We ran r2SCAN+rVV10 shifted to the HSE06 gap on C6H10Cl6O2 in P21/c and found that its direct absorption edge (α = 1 μm⁻¹) is 5.46 eV, its calculated onset–gap separation (E_onset − E_gap) is 0.17 eV, its direct absorption edge (α = 10 μm⁻¹) is 7.33 eV, its optical absorption coefficient for vertical transitions at a wavelength of 589 nm is 0.00 per μm and its theoretical maximum power conversion efficiency of a 0.5 μm thick solar cell from direct absorption is 0.0 %. When GaBF4 in Pnma is calculated with r2SCAN shifted to the HSE06 gap, the direct absorption edge (α = 1 μm⁻¹) is 6.31 eV, the calculated onset–gap separation (E_onset − E_gap) is 0.17 eV, the direct absorption edge (α = 10 μm⁻¹) is 6.42 eV, the optical absorption coefficient for vertical transitions at a wavelength of 589 nm is 0.00 per μm and the theoretical maximum power conversion efficiency of a 0.5 μm thick solar cell from direct absorption is 0.0 %. We ran r2SCAN+rVV10 shifted to the HSE06 gap on K3Ac2PuSe6 in C2/m and found that its direct absorption edge (α = 1 μm⁻¹) is 3.18 eV, its calculated onset–gap separation (E_onset − E_gap) is 0.52 eV, its direct absorption edge (α = 10 μm⁻¹) is 4.26 eV, its optical absorption coefficient for vertical transitions at a wavelength of 589 nm is 0.00 per μm and its theoretical maximum power conversion efficiency of a 0.5 μm thick solar cell from direct absorption is 1.4 %. When ordered KIn0.5Al0.5Se2 in I-4 is calculated with r2SCAN+rVV10 shifted to the HSE06 gap, the direct absorption edge (α = 1 μm⁻¹) is 2.99 eV, the calculated onset–gap separation (E_onset − E_gap) is 0.13 eV, the direct absorption edge (α = 10 μm⁻¹) is 3.78 eV, the optical absorption coefficient for vertical transitions at a wavelength of 589 nm is 0.00 per μm and the theoretical maximum power conversion efficiency of a 0.5 μm thick solar cell from direct absorption is 4.6 %. When Sr4N2ICl in R-3m is calculated with r2SCAN+rVV10 shifted to the HSE06 gap, the direct absorption edge (α = 1 μm⁻¹) is 2.89 eV, the calculated onset–gap separation (E_onset − E_gap) is 0.02 eV, the direct absorption edge (α = 10 μm⁻¹) is 3.63 eV, the optical absorption coefficient for vertical transitions at a wavelength of 589 nm is 0.00 per μm and the theoretical maximum power conversion efficiency of a 0.5 μm thick solar cell from direct absorption is 5.8 %. When RaPb(SO4)2 in Pmc21 is calculated with r2SCAN shifted to the HSE06 gap, the direct absorption edge (α = 1 μm⁻¹) is 6.19 eV, the calculated onset–gap separation (E_onset − E_gap) is 0.02 eV, the direct absorption edge (α = 10 μm⁻¹) is 6.51 eV, the optical absorption coefficient for vertical transitions at a wavelength of 589 nm is 0.00 per μm and the theoretical maximum power conversion efficiency of a 0.5 μm thick solar cell from direct absorption is 0.0 %. We ran r2SCAN+U shifted to the HSE06 gap on 2H-barium manganite in P63/mmc and found that its direct absorption edge (α = 1 μm⁻¹) is 4.23 eV, its calculated onset–gap separation (E_onset − E_gap) is 0.34 eV, its direct absorption edge (α = 10 μm⁻¹) is 4.50 eV, its optical absorption coefficient for vertical transitions at a wavelength of 589 nm is 0.00 per μm and its theoretical maximum power conversion efficiency of a 0.5 μm thick solar cell from direct absorption is 0.0 %. When Sr3Hf2TiO9 in P-3m1 is calculated with r2SCAN shifted to the HSE06 gap, the direct absorption edge (α = 1 μm⁻¹) is 4.66 eV, the calculated onset–gap separation (E_onset − E_gap) is 0.33 eV, the direct absorption edge (α = 10 μm⁻¹) is 4.95 eV, the optical absorption coefficient for vertical transitions at a wavelength of 589 nm is 0.00 per μm and the theoretical maximum power conversion efficiency of a 0.5 μm thick solar cell from direct absorption is 0.0 %. When C5H7ClN2NiO4 in Pna21 is calculated with r2SCAN+rVV10 shifted to the HSE06 gap, the direct absorption edge (α = 1 μm⁻¹) is 3.59 eV, the calculated onset–gap separation (E_onset − E_gap) is 0.19 eV, the direct absorption edge (α = 10 μm⁻¹) is 4.19 eV, the optical absorption coefficient for vertical transitions at a wavelength of 589 nm is 0.00 per μm and the theoretical maximum power conversion efficiency of a 0.5 μm thick solar cell from direct absorption is 0.8 %. We ran r2SCAN+rVV10 shifted to the HSE06 gap on CsAtCl2 in R-3m and found that its direct absorption edge (α = 1 μm⁻¹) is 3.39 eV, its calculated onset–gap separation (E_onset − E_gap) is 0.38 eV, its direct absorption edge (α = 10 μm⁻¹) is 5.29 eV, its optical absorption coefficient for vertical transitions at a wavelength of 589 nm is 0.00 per μm and its theoretical maximum power conversion efficiency of a 0.5 μm thick solar cell from direct absorption is 1.5 %. We ran r2SCAN shifted to the HSE06 gap + SOC on Ca2BiO2(AsO4) in Cmc21 and found that its direct absorption edge (α = 1 μm⁻¹) is 4.57 eV, its calculated onset–gap separation (E_onset − E_gap) is 0.39 eV, its direct absorption edge (α = 10 μm⁻¹) is 5.20 eV, its optical absorption coefficient for vertical transitions at a wavelength of 589 nm is 0.00 per μm and its theoretical maximum power conversion efficiency of a 0.5 μm thick solar cell from direct absorption is 0.0 %. When CaNiSc4O8 in R3m is calculated with r2SCAN+U shifted to the HSE06 gap, the direct absorption edge (α = 1 μm⁻¹) is 5.43 eV, the calculated onset–gap separation (E_onset − E_gap) is 0.11 eV, the direct absorption edge (α = 10 μm⁻¹) is 5.48 eV, the optical absorption coefficient for vertical transitions at a wavelength of 589 nm is 0.00 per μm and the theoretical maximum power conversion efficiency of a 0.5 μm thick solar cell from direct absorption is 0.0 %. When C4H10I3NOPb in P212121 is calculated with r2SCAN+rVV10 shifted to the HSE06 gap, the direct absorption edge (α = 1 μm⁻¹) is 4.11 eV, the calculated onset–gap separation (E_onset − E_gap) is 0.28 eV, the direct absorption edge (α = 10 μm⁻¹) is 4.15 eV, the optical absorption coefficient for vertical transitions at a wavelength of 589 nm is 0.00 per μm and the theoretical maximum power conversion efficiency of a 0.5 μm thick solar cell from direct absorption is 0.0 %. When TlGaO2 in Ima2 is calculated with r2SCAN shifted to the HSE06 gap, the direct absorption edge (α = 1 μm⁻¹) is 3.39 eV, the calculated onset–gap separation (E_onset − E_gap) is 0.13 eV, the direct absorption edge (α = 10 μm⁻¹) is 3.79 eV, the optical absorption coefficient for vertical transitions at a wavelength of 589 nm is 0.00 per μm and the theoretical maximum power conversion efficiency of a 0.5 μm thick solar cell from direct absorption is 1.7 %. We ran r2SCAN+rVV10 shifted to the HSE06 gap on C18H20CuN4O6 in P-1 and found that its direct absorption edge (α = 1 μm⁻¹) is 3.93 eV, its calculated onset–gap separation (E_onset − E_gap) is 0.13 eV, its direct absorption edge (α = 10 μm⁻¹) is 4.65 eV, its optical absorption coefficient for vertical transitions at a wavelength of 589 nm is 0.00 per μm and its theoretical maximum power conversion efficiency of a 0.5 μm thick solar cell from direct absorption is 0.1 %. We ran r2SCAN+rVV10 shifted to the HSE06 gap on C24H24CoN6O4 in P-1 and found that its direct absorption edge (α = 1 μm⁻¹) is 3.88 eV, its calculated onset–gap separation (E_onset − E_gap) is 0.12 eV, its direct absorption edge (α = 10 μm⁻¹) is 5.79 eV, its optical absorption coefficient for vertical transitions at a wavelength of 589 nm is 0.00 per μm and its theoretical maximum power conversion efficiency of a 0.5 μm thick solar cell from direct absorption is 0.1 %.